DFT results

1. Ruddlesden-Popper Sr5Ti4O13 with 1 Sn for Ti in 2 formula units, stress-free, space group C2, the ideal Ruddlesden-Popper cell's axes a ≤ b: LDA (remark: the same calculation in PBEsol on the r2SCAN+rVV10 structure missed its lab check; its symmetry isn't settled) high-frequency dielectric constant along a 5.56, clamped-ion permittivity along the b axis 5.56, clamped-ion dielectric constant in the c direction 5.41
2. perovskite (SrTiO<sub>3</sub>)_8 containing 1 Sr-site Na and 1 Ti-site Nb, a single stress-free quasirandom cell with Cm symmetry, pseudocubic lattice constants a ≤ b ≤ c: PBEsol (remark: the same calculation in PBEsol on the r2SCAN+rVV10 structure missed its lab check) high-frequency dielectric constant along a 5.95, clamped-ion permittivity along the b axis 6.00, clamped-ion dielectric constant in the c direction 6.00
3. cell of 16 BaO formula units in the NaCl structure with 1 Mg substituting for Ba, R3m phase, no external stress, a ≤ b ≤ c in pseudocubic notation: PBEsol (remark: the same calculation in PBEsol on the r2SCAN+rVV10 structure missed its lab check) high-frequency dielectric constant along a 4.26, clamped-ion permittivity along the b axis 4.26, clamped-ion dielectric constant in the c direction 4.26
4. 16-formula-unit rock-salt MgO supercell with 2 B_Mg and 2 N_O, lowest arrangement found, stress-free, space group Cc, pseudocubic axes a ≤ b ≤ c: PBEsol on r2SCAN+rVV10 geometries (remark: this method missed its lab check; the rock-salt cell is probably only metastable) high-frequency dielectric constant along a 3.24, clamped-ion permittivity along the b axis 3.34, clamped-ion dielectric constant in the c direction 3.29
5. perovskite (BaTiO<sub>3</sub>)_8 containing 1 Ba-site Y and 1 Ti-site Al, a single stress-free quasirandom cell with Cm symmetry, pseudocubic lattice constants a ≤ b ≤ c: PBEsol (remark: the same calculation in PBEsol on the r2SCAN+rVV10 structure missed its lab check) high-frequency dielectric constant along a 6.01, clamped-ion permittivity along the b axis 6.01, clamped-ion dielectric constant in the c direction 5.65
6. perovskite BaZrO<sub>3</sub> supercell of 8 formula units with 1 Zr replaced by Mg and another 1 by W, zero-stress geometry in C2/m, lowest-energy atomic arrangement found, axes chosen so that a<sub>pc</sub> ≤ b<sub>pc</sub> ≤ c<sub>pc</sub>: PBEsol on r2SCAN+rVV10 geometries (remark: this method missed its lab check; its symmetry isn't settled) high-frequency dielectric constant along a 4.94, clamped-ion permittivity along the b axis 4.94, clamped-ion dielectric constant in the c direction 4.94
7. TiO<sub>2</sub> (anatase, 16 f.u.) with V on 1 of the Ti sites and N on 1 of the O sites, most favorable arrangement found, cell and ions relaxed, space group Pm, axes referred to ideal anatase, a ≤ b: PBEsol on r2SCAN+rVV10 geometries (remark: this method missed its lab check) high-frequency dielectric constant along a 7.02, clamped-ion permittivity along the b axis 6.92, clamped-ion dielectric constant in the c direction 6.45
8. defective BaZrO<sub>3</sub> in the perovskite structure with 1 Ba vacancy and 2 Zr-site Nb per 8 f.u., zero-stress geometry in R-3m, lowest-energy atomic arrangement found, axes chosen so that a<sub>pc</sub> ≤ b<sub>pc</sub> ≤ c<sub>pc</sub>: PBEsol on r2SCAN+rVV10 geometries (remark: this method missed its lab check) high-frequency dielectric constant along a 5.12, clamped-ion permittivity along the b axis 5.12, clamped-ion dielectric constant in the c direction 5.12
9. (111)-stacked superlattice of perovskite-structured BaTiO<sub>3</sub> and BaZrO<sub>3</sub>, 1 and 1 cation planes in turn, stress-free, space group Fm-3m, pseudocubic axes a ≤ b ≤ c: PBEsol (remark: the same calculation in PBEsol on the r2SCAN+rVV10 structure missed its lab check) high-frequency dielectric constant along a 5.68, clamped-ion permittivity along the b axis 5.68, clamped-ion dielectric constant in the c direction 5.68
10. (B, Ta) co-doped rutile TiO<sub>2</sub> with 1 B and 1 Ta on Ti sites in 16 formula units, lowest-energy arrangement identified, zero stress, space group P1, ideal rutile cell setting with a ≤ b: PBEsol (remark: the same calculation in PBEsol on the r2SCAN+rVV10 structure missed its lab check; the rutile cell can't hold a distortion that may lower it) high-frequency dielectric constant along a 6.64, clamped-ion permittivity along the b axis 6.72, clamped-ion dielectric constant in the c direction 7.84
11. perovskite cell of 8 BaZrO<sub>3</sub> units with 1 of its zirconium atoms replaced by germanium, stress-free, space group Pm-3m, pseudocubic axes a ≤ b ≤ c: PBEsol on r2SCAN+rVV10 geometries (remark: this method missed its lab check; its symmetry isn't settled) high-frequency dielectric constant along a 4.94, clamped-ion permittivity along the b axis 4.94, clamped-ion dielectric constant in the c direction 4.94
12. (Bi, H) co-doped anatase TiO<sub>2</sub> (1 Bi_Ti + 1 H_i in 16 f.u.), most favorable arrangement found, cell and ions relaxed, space group Pm, axes referred to ideal anatase, a ≤ b: PBEsol (remark: the same calculation in PBEsol on the r2SCAN+rVV10 structure missed its lab check) high-frequency dielectric constant along a 6.71, clamped-ion permittivity along the b axis 6.55, clamped-ion dielectric constant in the c direction 6.13
13. perovskite SrZrO<sub>3</sub> with 2 Nd substituting for Sr and 1 Sr vacancy per 8 formula units, Pm-symmetry configuration, lowest in energy of those found, stress σ = 0, pseudocubic directions with c ≥ b ≥ a: PBEsol (remark: the same calculation in PBEsol on the r2SCAN+rVV10 structure missed its lab check) high-frequency dielectric constant along a 4.65, clamped-ion permittivity along the b axis 4.68, clamped-ion dielectric constant in the c direction 4.76
14. perovskite SrZrO<sub>3</sub> supercell of 8 formula units with 1 Zr replaced by In and another 1 by Nb, zero-stress geometry in P-1, lowest-energy atomic arrangement found, axes chosen so that a<sub>pc</sub> ≤ b<sub>pc</sub> ≤ c<sub>pc</sub>: LDA (remark: the same calculation in PBEsol on the r2SCAN+rVV10 structure missed its lab check) high-frequency dielectric constant along a 4.68, clamped-ion permittivity along the b axis 4.71, clamped-ion dielectric constant in the c direction 4.71